Calculated properties

K4MnPtF12 [R-3m]
functional: PBE
V/N: 16.7 A^3/atom

Ta5Cr3Al2C6 [P3m1], biaxially strained by +3% in the (0001) plane, cell otherwise fixed
functional: PET-OMat-S (machine-learned potential)
strain energy: 30.42 meV atom⁻¹
avg. in-plane stress (+ = tension): 12.80 GPa

GeSiO4 [I41md]
functional: HSE06@PBE
theoretical band gap Eg: 5.32 eV

MoSiC2 [P3m1], under biaxial strain of +2.4% in the (0001) plane
functional: PBE
remark: without LO-TO splitting
highest optical phonon frequency at Γ: 736 1/cm